LiLaSn2O6 (space group R3); SevenNet-0+D3(BJ) (machine-learned potential); cell volume per atom 12.7 A^3/atom
Mo3Co3Al2 (space group R32), at 8 GPa; DFT-HSE06; cell volume per atom 12.6 A^3/atom